Computed values

Crystal; Theory; d_TS(Ta-F), breaking bond [Å]; Magnitude of the imaginary frequency at the transition state in the rigid-slab approximation [cm⁻¹]; net Bader charge on the adsorbate in the activated complex [e]; ΔE_ZPE‡ for the forward reaction [eV]
elementary step TaF₂* → TaF* + F* on the N-terminated (101̄1) surface of ε-phase TaN; rev-vdW-DF2; 3.05; 55; 0.09; -0.02